Simulation summary

DD-r2SCANH with spin-orbit coupling run on InAlS3 [Cc] finished: difference between the lowest direct and fundamental band gaps (E_dir − Eg) in DD-r2SCANH = 0.02 eV
DD-r2SCANH run on LiTiO(PO4) (lithium titanyl phosphate) [Pna21] finished: difference between the lowest direct and fundamental band gaps (E_dir − Eg) in DD-r2SCANH = 0.02 eV
DD-r2SCANH with spin-orbit coupling run on CsYO2 [P63/mmc] finished: difference between the lowest direct and fundamental band gaps (E_dir − Eg) in DD-r2SCANH = 0.29 eV
DD-r2SCANH with spin-orbit coupling run on tetragonal strontium titanate finished: difference between the lowest direct and fundamental band gaps (E_dir − Eg) in DD-r2SCANH = 0.00 eV
DD-r2SCANH with spin-orbit coupling run on PbFCl-type CaBrF [P4/nmm] finished: difference between the lowest direct and fundamental band gaps (E_dir − Eg) in DD-r2SCANH = 0.00 eV
DD-r2SCANH with spin-orbit coupling run on HgZnO2 [P63/mmc] finished: difference between the lowest direct and fundamental band gaps (E_dir − Eg) in DD-r2SCANH = 0.05 eV
DD-r2SCANH with spin-orbit coupling run on LaCuSe2 [P21/c] finished: difference between the lowest direct and fundamental band gaps (E_dir − Eg) in DD-r2SCANH = 0.00 eV
DD-r2SCANH with spin-orbit coupling run on Li4ZnBeO4 [I-42m] finished: difference between the lowest direct and fundamental band gaps (E_dir − Eg) in DD-r2SCANH = 0.00 eV